Calculated properties

interstitial H near the interface of SiO2 on GaN(1-100), 3.3 Å into the amorphous SiO2 from interface 1, bonded to 1 O at charge +1, bonded to 1 Si at charge -1 by DFT (r2SCAN) (remark: one site in one model; one charge is only metastable; its depth differs with its charge; the same calculation in HSE06 missed its lab check) => defect transition level (+1/0) above EV of GaN 3.99 eV, defect transition level (+1/-1) above EV of GaN 2.49 eV
a 3-atom Bi cluster on Ru(0001), with a full layer of H in fcc hollows, unreacted with the surface by RPBE (remark: the same calculation in r2SCAN+rVV10 missed its lab check) => energy change on going from the flat-lying to the heaped or upright form 1.78 eV
amorphous Ga-Zn oxide (Ga:Zn = 2:1), Ga atom (bonded to 5 O; to 4 O without the defect; 2.50 Å from the defect) at interstitial H (charge +1; as a hydroxyl; nearest metals Ga at 2.3 Å, Zn at 2.4 Å, Ga at 2.5 Å, Ga at 2.5 Å and Zn at 2.6 Å) by DFT (r2SCAN) (remark: such values missed their lab check; a learned potential made the glass) => quadrupole interaction constant C_Q of the ⁷¹Ga nucleus -15.4 MHz, η (EFG) 0.60
gas-phase abstraction Co(EtCp)2 + H → Co(cyclo[C(CHCH3)CHCHCHCH])(EtCp) + H2 by ωB97X-D3(BJ) => C–H bond distance (reacting bond, first reactant) 1.10 Å, first-reactant Mayer bond order for the C–H bond that undergoes reaction 0.94, q_Hirshfeld(Co) in the first reactant 0.11 e, reaction-centre C charge in the first reactant by Hirshfeld partitioning -0.07 e
a 3-layer stack of α-In2Se3-type In2S3 (fourfold side down) in AbBcA BcCaB CaAbC stacking, sites lettered from the bottom, anions in capitals by r²SCAN+rVV10 (remark: rough, as the gap is nearly or fully closed) => interlayer distance between the facing atomic planes of layers 1 and 2 from the bottom 2.976 Å, interlayer distance between the facing atomic planes of layers 2 and 3 from the bottom 2.974 Å
Si(100)-(2×1) with every dimer capped by one OH and one H, the OH groups aligned on one side of the row, Sn atom (bonded to 4 Cl, and to O of the surface) of intact adsorbed SnCl4, surface coverage 0.85 nm⁻² by r²SCAN ΔSCF on r²SCAN+rVV10 geometries (remark: not checked against measurements; the surface is metastable, as it has a lower form; at best metastable, as a reacted form is lower; less sure, as electrons probably drifted into a level that the hole pulls down) => ΔEB(Sn 3d5/2) relative to Sn bound to 4 Cl in SnCl4(g) -2.96 eV, final-state contribution to the Sn 3d5/2 core-level shift relative to Sn bonded to 4 Cl in gas-phase SnCl4 -2.09 eV
α-Al2O3 (R-3c), N on O's site next to a vacancy of Al, charge -3, C1 symmetry, atom: the defect's N, with 3 Al as neighbours by DFT (r2SCAN) => Einstein frequency along the stiffest axis (all other atoms fixed) 829 cm⁻¹, Einstein wavenumber along the intermediate principal axis (all other atoms fixed) 662 cm⁻¹, lowest principal Einstein frequency of the atom with the rest of the lattice held fixed 433 cm⁻¹
amorphous In-Ga-Zn oxide (In:Ga:Zn = 1:1:2), O atom (bonded to 1 In and 2 Zn; 2.83 Å from the defect) at an O vacancy holding one H (charge +1; as H on metal; the missing O was bonded to 2 Ga and 1 Zn; nearest metals Ga at 1.7 Å, Zn at 2.1 Å, Ga at 2.4 Å, Zn at 3.5 Å and Zn at 3.6 Å) by DFT (r2SCAN) (remark: not checked against measurements; a learned potential made the glass; without the cell's charged background, about 0.2 eV higher per unit of positive charge; with the core hole its sign may differ) => O 1s binding energy shift in the initial-state approximation, relative to the O mean in the pristine film -0.46 eV, defect-induced initial-state shift in the O 1s binding energy of the same atom 0.19 eV
Cl/Al(111) at a coverage of 4.8 atoms/nm², recoil ejection of AlCl from the surface, kick along the outward normal to the group fragment of 1 Al and 1 Cl as a whole with ligands that it shared with its neighbours, which has 9 Al-Al and 1 Cl-Al bonds to the surface and whose Al lies 5.60 Å below the highest atom, 0.83 nm² cell at 0 K by RPBE on r²SCAN geometries (remark: the same calculation in r2SCAN missed its lab check on differences between elements' cohesive energies) => frozen-atom removal energy (to take neutral fragment of 1 Al and 1 Cl far away with every atom frozen) 4.08 eV
amorphous HfO2 with a surface fluorine density of 6.7 nm⁻², surface Hf atom (bonded to 5 F and O, and to Cl of the adsorbate; 1.7 Å below the adsorbate-free surface's top heavy atom) beside reacted SiCl4 (split into Cl3Si (on O) and Cl (on Hf)), surface coverage 0.84 nm⁻² by r²SCAN+rVV10 (remark: one small patch, and a learned potential made the glass; the surface is metastable, as it has a lower form; other products may be lower) => shortest Hf–F bond 1.89 Å, longest Hf–F bond length 2.22 Å, interatomic distance between bonded Hf and O atoms 2.02 Å, Hf–Cl bond length to the adsorbate 2.72 Å
α-Ge, S_Ge-Si_Ge associate, at the measured lattice, charge +1, spin 1/2, about Cs symmetry, nucleus: S with 1 Si at 2.26 Å and 2 Ge at 2.45 Å, part of the defect, 2.97 Å from the atom with the most spin by PBEsol on HSE06 geometries => quadrupole coupling constant (QCC) eQV_zz/h for sulfur-33 14.9 MHz, net unpaired spin inside the atomic Voronoi polyhedron 0.079 electrons
MgO(111) (hydroxylated, initial bridging OH: 13.1 nm⁻², OH replaced by Br: 13.1 nm⁻²), reaction OH(surface) + 1/2 Br2(g) → Br(surface) + 1/2 O2(g) + 1/2 H2(g), periodic surface cell, 0.92 nm² in area by RPBE//r²SCAN+rVV10 (remark: not checked against measurements; a rebuilt layer, which a real surface needn't reach) => avg. reaction energy, zero to current coverage 2.07 eV
vapor-phase protonolysis CpRh(η⁴-C4H6) + HBr → Rh(CH2CHCHCH2)Br + CpH by ωB97M-V//ωB97X-D3(BJ) (remark: this method missed its lab check on transition metals' reaction enthalpies) => ΔH of reaction at 298 K 79.0 kJ mol⁻¹, Gibbs free energy of reaction at 100 °C and 1 bar 63.3 kJ mol⁻¹, Gibbs free energy of reaction at 200 °C and 1 bar 59.6 kJ mol⁻¹, Gibbs free energy of reaction at 300 °C and 1 bar 56.1 kJ mol⁻¹, Gibbs free energy of reaction at 400 °C and 1 bar 52.8 kJ mol⁻¹
tetragonal (P42/nmc) HfO2 with N on 1.56% of the anion sites and H on 1.56% of the anion sites, stress-free, Hf32O62NH cell by r²SCAN+rVV10 => V per cation 32.91 Å³
C diffusion along the Σ5 (001) twist grain boundary in bcc Mo by DFT (r2SCAN) (remark: this method missed its lab check) => ΔE_sub of C relative to the most stable C state there 2.29 eV, ΔE(C_i) relative to the most stable C state there 0.00 eV
the reaction Ni(Me-amd)* → Ni(CH3NC(CH3)NCH2)* + H* on Al-terminated Ni2Al3(10-11), Me-amd: N,N'-dimethylacetamidinate by rev-vdW-DF2 (remark: the barrier may be too low, as DFT didn't follow the whole path) => dTS(C-H), breaking bond 1.69 Å, ν_imag of the transition state (magnitude, slab frozen) 732 cm⁻¹, net charge on the adsorbate at the saddle point (Bader partitioning) -2.51 e, ΔZPE‡ (forward) -0.15 eV